Simulation summary

water-solvated [WO2F2(H2O)2] complex, distorted octahedron, spin multiplicity 1
functional: ωB97M-V/SMD//B3LYP-D4 with no outer waters
IAO charge on W: 2.15 e
mean IAO partial charge on the F ligands: -0.55 e
mean IAO partial charge per oxo oxygen: -0.68 e
IAO charge per coordinated H2O (avg.): 0.16 e
net atomic charge of the most positive H from IAO population analysis: 0.445 e

water-solvated [WO2(C2H4NO2)(OH)(H2O)] complex, distorted octahedral, singlet, ligand bound by 1 amine N and 1 carboxyl O; ligand, in any protonation state: glycinate
functional: ωB97M-V/SMD//B3LYP-D4 with no outer waters
IAO charge on W: 2.04 e
intrinsic atomic orbital charge on the glycinate ligand: -0.38 e
IAO fragment charge of coordinated H2O: 0.14 e
mean IAO partial charge per oxo oxygen: -0.71 e
IAO charge on the hydroxide ligand: -0.39 e
net atomic charge of the most positive H from IAO population analysis: 0.436 e

aqueous [WO(O2)2(OH)(H2O)]⁻, distorted pentagonal bipyramidal, singlet, ligand bound by 4 O; ligand, in any protonation state: peroxide
functional: ωB97M-V/SMD//B3LYP-D4 with no outer waters
IAO charge on W: 2.06 e
average IAO charge per O2 ligand: -0.99 e
IAO charge on the hydroxide ligand: -0.48 e
IAO fragment charge of coordinated H2O: 0.10 e
oxo oxygen partial charge from intrinsic atomic orbital analysis: -0.69 e
net atomic charge of the most positive H from IAO population analysis: 0.426 e

aqueous [WO(OH)5]²⁻, octahedral, doublet
functional: ωB97M-V/SMD//B3LYP-D4 with no outer waters
IAO charge on W: 1.89 e
mean IAO fragment charge per hydroxido ligand: -0.61 e
oxo oxygen partial charge from intrinsic atomic orbital analysis: -0.84 e
net atomic charge of the most positive H from IAO population analysis: 0.376 e
spin population at the W center: 0.94

aqueous [WO2Cl2(OH)(H2O)]⁻, distorted octahedral, singlet
functional: ωB97M-V/SMD//B3LYP-D4 with no outer waters
IAO charge on W: 1.88 e
mean IAO partial charge on the Cl ligands: -0.59 e
IAO charge on the hydroxide ligand: -0.43 e
mean IAO partial charge per oxo oxygen: -0.69 e
IAO fragment charge of coordinated H2O: 0.11 e
net atomic charge of the most positive H from IAO population analysis: 0.432 e

aqueous [WO2(C2HO4)(C2H2O4)(OH)(H2O)], distorted octahedral, singlet, ligand bound by 2 carboxyl O, protonated at carboxyl O ×3; ligand, in any protonation state: oxalate
functional: ωB97M-V/SMD//B3LYP-D4 with no outer waters
IAO charge on W: 2.07 e
intrinsic atomic orbital (IAO) charge of the C2H2O4 ligand: 0.03 e
intrinsic atomic orbital (IAO) charge of the C2HO4 ligand: -0.56 e
IAO fragment charge of coordinated H2O: 0.13 e
mean IAO partial charge per oxo oxygen: -0.66 e
IAO charge on the hydroxide ligand: -0.35 e

[WO2(C2H3O2)(OH)2(H2O)]⁻(aq), distorted octahedral, singlet, ligand bound by 1 carboxyl O; ligand, in any protonation state: acetate
functional: ωB97M-V/SMD//B3LYP-D4 with no outer waters
IAO charge on W: 2.05 e
intrinsic atomic orbital charge on the acetate ligand: -0.65 e
IAO fragment charge of coordinated H2O: 0.03 e
mean IAO partial charge per oxo oxygen: -0.76 e
mean IAO fragment charge per hydroxido ligand: -0.46 e
net atomic charge of the most positive H from IAO population analysis: 0.420 e

water-solvated [WOCl(OH)2(H2O)2] complex, distorted octahedral, S = 1/2
functional: ωB97M-V/SMD//B3LYP-D4 with no outer waters
IAO charge on W: 1.80 e
net charge on the Cl ligand from IAO population analysis: -0.56 e
IAO charge per coordinated H2O (avg.): 0.17 e
mean IAO fragment charge per hydroxido ligand: -0.45 e
oxo oxygen partial charge from intrinsic atomic orbital analysis: -0.67 e
net atomic charge of the most positive H from IAO population analysis: 0.448 e